Simulation summary

- wurtzite gallium mononitride, substitutional Ge on the Ga site next to a vacancy on the Ga sublattice, charge +1, spin 3/2, about C1 symmetry, nucleus: Ga with 4 N at 1.92 to 1.97 Å, 4.77 Å from the atom with the most spin: PBEsol on HSE06 geometries (remark: the ground state is unsure) ⁶⁹Ga quadrupole coupling constant -13.4 MHz, local spin population from Voronoi analysis -0.002 electrons